Simulation summary

1. a 3-atom Pd cluster on bare θ-TaN(0001), ending in Ta, lowest form found, unreacted with the surface: RPBE (remark: the same calculation in r2SCAN+rVV10 missed its lab check; this method wrongly makes the bulk metal magnetic) formation energy per metal atom (reference: bulk metal) -1.21 eV
2. a 4-atom Ta cluster on bare Si(100), with buckled dimers (p(2×2)), lowest form found, unreacted with the surface: r2SCAN+rVV10 (remark: this method missed its lab check; an atom lies within the surface; the flat form isn't level) formation energy per metal atom (reference: bulk metal) 1.02 eV, binding energy per atom relative to free atoms (positive = bound) 7.28 eV